Computed values

| crystal | symmetry | functional | result |
|---|---|---|---|
| CrNbHf | Imma | r2SCAN + SOC | magnetic anisotropy energy density 0.26 MJ/m³; E$_{MAE}$ 0.088 meV per magnetic atom |
| Bi$_{2}$MnZr$_{3}$Hf$_{3}$ | P-62m | r2SCAN + SOC | magnetic anisotropy energy density 0.89 MJ/m³; E$_{MAE}$ 1.1 meV per magnetic atom |
| RhCo$_{3}$Ti$_{4}$ | R-3m | r2SCAN + SOC | magnetic anisotropy energy density 0.0089 MJ/m³; E$_{MAE}$ 0.0020 meV per magnetic atom |
| CoScAs | P-62m | r2SCAN + SOC | magnetic anisotropy energy density -0.23 MJ/m³; E$_{MAE}$ -0.065 meV per magnetic atom |
| V$_{2}$TaSe$_{4}$S$_{2}$ | P3m1 | r2SCAN + SOC | magnetic anisotropy energy density -3.00 MJ/m³; E$_{MAE}$ -1.8 meV per magnetic atom |
| TiCoTe$_{2}$ | Cmce | r2SCAN + SOC | magnetic anisotropy energy density 1.37 MJ/m³; E$_{MAE}$ 0.78 meV per magnetic atom |
| Y2Fe2Al | Immm | r2SCAN + SOC | magnetic anisotropy energy density 0.16 MJ/m³; E$_{MAE}$ 0.051 meV per magnetic atom |
| MnAuGa | P-6m2 | r2SCAN + SOC | magnetic anisotropy energy density -0.70 MJ/m³; E$_{MAE}$ -0.22 meV per magnetic atom |
| Mg3MnN3 | Cmcm | r2SCAN + SOC | magnetic anisotropy energy density 0.020 MJ/m³; E$_{MAE}$ 0.010 meV per magnetic atom |
| Pt$_{2}$Ni$_{3}$La | P6/mmm | r2SCAN + SOC | magnetic anisotropy energy density 0.29 MJ/m³; E$_{MAE}$ 0.059 meV per magnetic atom |
| Cr$_{2}$VC$_{2}$ | Cmcm | r2SCAN + SOC | magnetic anisotropy energy density 0.31 MJ/m³; E$_{MAE}$ 0.047 meV per magnetic atom |
| AlNiFe$_{2}$ | P4/mmm | r2SCAN + SOC | magnetic anisotropy energy density 0.083 MJ/m³; E$_{MAE}$ 0.012 meV per magnetic atom; magnetic anisotropy field H$_{K}$ 0.16 T; hardness parameter κ 0.25; theoretical maximum energy product 146 kJ/m³ |
| Bi$_{3}$Mn$_{2}$ | R-3c | r2SCAN + SOC | magnetic anisotropy energy density -3.18 MJ/m³; E$_{MAE}$ -1.3 meV per magnetic atom |
| Ni$_{2}$CoMn | I4/mmm | r2SCAN + SOC | magnetic anisotropy energy density 1.07 MJ/m³; E$_{MAE}$ 0.076 meV per magnetic atom; magnetic anisotropy field H$_{K}$ 1.5 T; hardness parameter κ 0.66; theoretical maximum energy product 614 kJ/m³ |
| Nb3Co8Al | P3m1 | r2SCAN + SOC | magnetic anisotropy energy density -0.048 MJ/m³; E$_{MAE}$ -0.0057 meV per magnetic atom |
| AgFeY$_{2}$C | P4/mmm | r2SCAN + SOC | magnetic anisotropy energy density -0.14 MJ/m³; E$_{MAE}$ -0.084 meV per magnetic atom |
| Sc3Fe2Co7 | R-3m | r2SCAN + SOC | magnetic anisotropy energy density 0.28 MJ/m³; E$_{MAE}$ 0.032 meV per magnetic atom; magnetic anisotropy field H$_{K}$ 0.70 T; hardness parameter κ 0.59; theoretical maximum energy product 204 kJ/m³ |
| Co2MoSi | P4/mmm | r2SCAN + SOC | magnetic anisotropy energy density -0.94 MJ/m³; E$_{MAE}$ -0.13 meV per magnetic atom |
| VCr2Si6 | C222 | r2SCAN + SOC | magnetic anisotropy energy density 0.018 MJ/m³; E$_{MAE}$ 0.0062 meV per magnetic atom |
| Mo2Pt9Cu | P4/mmm | r2SCAN + SOC | magnetic anisotropy energy density -1.05 MJ/m³; E$_{MAE}$ -0.59 meV per magnetic atom |
| Al$_{4}$AuFe$_{3}$ | P4/mmm | r2SCAN + SOC | magnetic anisotropy energy density -1.00 MJ/m³; E$_{MAE}$ -0.22 meV per magnetic atom |
| Pt$_{6}$Rh$_{2}$Fe | P4$_{2}$/mnm | r2SCAN + SOC | magnetic anisotropy energy density -1.92 MJ/m³; E$_{MAE}$ -1.6 meV per magnetic atom |
| Co$_{6}$YP$_{4}$ | P-6m2 | r2SCAN + SOC | magnetic anisotropy energy density 0.093 MJ/m³; E$_{MAE}$ 0.012 meV per magnetic atom |
| Rb2Mn2C12O12·2H2O | P21/c | r2SCAN + SOC | magnetic anisotropy energy density 0.0047 MJ/m³; E$_{MAE}$ 0.0056 meV per magnetic atom |
| IrCoSc | Imma | r2SCAN + SOC | magnetic anisotropy energy density 1.28 MJ/m³; E$_{MAE}$ 0.36 meV per magnetic atom; magnetic anisotropy field H$_{K}$ 7.2 T; hardness parameter κ 2.83; theoretical maximum energy product 40 kJ/m³ |
| Ta2Ni3Ge | P63/mmc | r2SCAN + SOC | magnetic anisotropy energy density -0.50 MJ/m³; E$_{MAE}$ -0.050 meV per magnetic atom |
| FeNi8Pt2 | C2/m | r2SCAN + SOC | magnetic anisotropy energy density 2.20 MJ/m³; E$_{MAE}$ 0.20 meV per magnetic atom; magnetic anisotropy field H$_{K}$ 6.2 T; hardness parameter κ 1.87; theoretical maximum energy product 157 kJ/m³ |
| ordered MnSe$_{1.5}$S$_{0.5}$ | Pm | r2SCAN + SOC | magnetic anisotropy energy density 0.55 MJ/m³; E$_{MAE}$ 0.21 meV per magnetic atom; magnetic anisotropy field H$_{K}$ 2.4 T; hardness parameter κ 1.43; theoretical maximum energy product 67 kJ/m³ |
| MnCaSi | P4/nmm | r2SCAN + SOC | magnetic anisotropy energy density 0.29 MJ/m³; E$_{MAE}$ 0.11 meV per magnetic atom |
| Al$_{5}$Mn$_{2}$Ti | I4/mmm | r2SCAN + SOC | magnetic anisotropy energy density 0.24 MJ/m³; E$_{MAE}$ 0.087 meV per magnetic atom; magnetic anisotropy field H$_{K}$ 1.1 T; hardness parameter κ 0.99; theoretical maximum energy product 61 kJ/m³ |
| TiMn4Pd15 | P4/mmm | r2SCAN + SOC | magnetic anisotropy energy density 0.010 MJ/m³; E$_{MAE}$ 0.0048 meV per magnetic atom |
| CaMnS$_{2}$O$_{8}$ | C2/m | r2SCAN + SOC | magnetic anisotropy energy density 0.024 MJ/m³ |